compound	space group	case	functional	remark	result	observed
Fe2Co3Si	P-3m1	-	r2SCAN, from the optical spectrum	-	intraband plasma energy ħω_p 5.97 eV	-
NiTeO4	P21/c	-	Boltzmann equation in r2SCAN	without scattering by spins	r2SCAN Boltzmann-transport lattice thermal conductivity anisotropy (highest/lowest direction) at 300 K 1.62; minimum over directions of the lattice thermal conductivity κl at 300 K from r2SCAN Boltzmann transport 15.61 W/(m·K); mean κ_lat at T = 300 K obtained by solving the phonon Boltzmann equation with r2SCAN force constants 19.04 W/(m·K)	-
Bi2ZnO4	C2/m	-	DD-RSH-CAM with spin-orbit coupling	-	theoretical energy by which the lowest direct gap exceeds the band gap with the DD-RSH-CAM functional 0.39 eV	-
FeCo2	P4/mmm	-	r2SCAN, for the best-conducting or the mean polarisation	above a zero of ε1 at 2.16 eV that is too damped to count	Epl of the lowest plasmon mode (best-conducting or average polarization) 15.71 eV	-
AgGaTe2	I-42d	temperature: 300	Boltzmann equation in PET-MAD, on a structure that the potential relaxed and DFT didn't	-	coherence fraction κC/κL at 300 K (MLIP, BTE) 3.44 %; MLIP-BTE ratio of four-phonon to total scattering for heat-conducting modes at T = 300 K 22.5 %; thermal-conductivity-weighted median phonon mean free path at 300 K from the BTE with a machine-learning interatomic potential 97.0 nm; lattice thermal conductivity along the a axis at 300 K from the Boltzmann transport equation with a machine learning interatomic potential 2.38 W/(m·K); MLIP-BTE κl ∥ b at 300 K 2.38 W/(m·K); c-axis lattice thermal conductivity at 300 K from the Boltzmann transport equation with a machine-learned potential 2.29 W/(m·K)	thermal conductivity 1 W/(m K) (chalcopyrite, 300 K)
antiperovskite Co3SnC	-	vacancy: C	two-component LDA, unrelaxed	-	positron annihilation lifetime in carbon monovacancies 113 ps	-
Ti4Re3Ni	Im-3m	-	r²SCAN	-	net transport spin polarization along the majority-spin direction 6 %; minimum plasma frequency over all directions 5.01 eV; largest principal value of the plasma frequency tensor 5.01 eV; ρ0λ 9.6 10⁻¹⁶ Ω m²; best-axis ρλ product 9.6 10⁻¹⁶ Ω m²; ρλ along the worst axis 9.6 10⁻¹⁶ Ω m²	-
Li2Sr3Nb4O13	I4/mmm	-	r²SCAN	-	difference in reflectivity between polarization directions at a wavelength of 633 nm 2 points; average interband ε2 from 800 to 2500 nm 6.0; average C_abs/V of a small sphere in water (λ = 700–1350 nm) 35.0 μm² per μm³; average C_abs/V of a small sphere in water (λ = 400–700 nm) 0.8 μm² per μm³	-